Computed values

## Sn<sub>3</sub>CGe<sub>2</sub> (Imm2, no. 44), at 6 GPa
r2SCAN meta-GGA results
density of electronic states g(E) within roughly 0.2 eV on either side of the Fermi level: 0.060 states/eV per atom

## TiZrCr (Imma)
OFR2 results
density of electronic states g(E) within roughly 0.2 eV on either side of the Fermi level: 1.468 states/eV per atom

## TiPtSe4 (P2/m), on the lattice of TiPtS4
rev-vdW-DF2 results
density of electronic states g(E) within roughly 0.2 eV on either side of the Fermi level: 0.317 states/eV per atom

## AgAu<sub>3</sub>In (P-1, no. 2)
DFT (PBEsol) results
remark: doubtful
density of electronic states g(E) within roughly 0.2 eV on either side of the Fermi level: 0.287 states/eV per atom